Computed values

a mean-field microkinetic model on optB88-vdW//rev-vdW-DF2 (worse than guessing on published processes) gives thermal ALD of MoSi2 on Mo/Si-terminated tetragonal MoSi2(110) from MoBr4, then Si2Cl6, then H2 (doses: 10 Pa for 2 s then 100 Pa for 10 s then 100 Pa for 10 s, with 5 s purges) (remark: this model missed its lab check; growth from the precursor alone may be false; some by-products' volatility is assumed; no growth of MoSi2; that may be false, as this functional puts deposition too far uphill) a net Mo atom uptake per ALD cycle at 100 °C of 0.018 atoms/nm² and a net Si atom uptake per ALD cycle at 100 °C of 0.037 atoms/nm².